Computed values

At the DFT-r2SCAN level, aluminum substituted on an Si site at the coincidence interface of Pnma NiSi(010) with Ta-terminated TaN(0001) in the WC structure (1.42 nm² of interface per solute atom, surface cell ratio 5:19, relative rotation 7.4°, residual TaN strain 3.5% / -3%) (remark: not checked against measurements; an idealized interface, with no sites tried inside the TaN; the host has moments that may be an artifact; the conductor would break within itself first) shows a fracture-surface segregation energy of a substitutional solute relative to bulk NiSi, solute on the NiSi side (negative if bound) of -0.60 eV.